Simulation summary

## baddeleyite (zirconium dioxide), N_{O}-Sr_{Zr} complex, charge +2, spin 1/2, on the O site with 3 Zr at a mean 2.09 Å, about C1 symmetry, nucleus: Zr with 7 O at 2.01 to 2.35 Å, 3.15 Å from the atom with the most spin
DD-PBE0 on HSE06 geometries results
remark: the isotropic part lacks core polarization
axial ⁹¹Zr hyperfine coupling b (A∥ = a + 2b): -2.28 MHz